1. PtPdNi2Si2 (space group P3m1): MACE-MPA-0 (machine-learned potential) elastic modulus C44 41.16 GPa, Hill-averaged Poisson ratio 0.377, longitudinal wave speed cL in a polycrystal 4.420 km/s, polycrystalline shear wave velocity 1.966 km/s, Debye temperature from elastic wave velocities 276.5 K
2. In2GaAl2Sb5 (space group R3m): PET-OMat-S (machine-learned potential) elastic modulus C44 20.35 GPa
3. MoSiC2 (space group P63mc): PET-OMAD-S (machine-learned potential) elastic modulus C44 64.06 GPa, Hill-averaged Poisson ratio 0.336
4. CdCuSe2 (space group R3m): MACE-MPA-0 (machine-learned potential) elastic modulus C44 8.70 GPa, Hill-averaged Poisson ratio 0.388, longitudinal wave speed cL in a polycrystal 3.236 km/s, polycrystalline shear wave velocity 1.385 km/s, Debye temperature from elastic wave velocities 159.1 K
5. SrCaPBr (space group P4/mmm): DFT-PBE (remark: doubtful) elastic modulus C44 17.17 GPa, Hill-averaged Poisson ratio 0.248, longitudinal wave speed cL in a polycrystal 4.625 km/s, polycrystalline shear wave velocity 2.679 km/s, Debye temperature from elastic wave velocities 289.1 K
6. CdGe3S4 (space group R3m): MACE-MPA-0 (machine-learned potential) elastic modulus C44 6.10 GPa, highest zone-center phonon frequency of the computed cell 224.6 cm-1, Hill-averaged Poisson ratio 0.324, longitudinal wave speed cL in a polycrystal 2.696 km/s, polycrystalline shear wave velocity 1.377 km/s, Debye temperature from elastic wave velocities 163.1 K
7. In3Ga2PAs4 (space group R3m): PET-OMat-S (machine-learned potential) elastic modulus C44 24.95 GPa, Hill-averaged Poisson ratio 0.270, empirically estimated Vickers hardness 4.286 GPa, longitudinal wave speed cL in a polycrystal 4.216 km/s, polycrystalline shear wave velocity 2.368 km/s, Debye temperature from elastic wave velocities 262.4 K
8. ScInGa2O6 (space group P-3m1): SevenNet-l3i5 (machine-learned potential) elastic modulus C44 93.06 GPa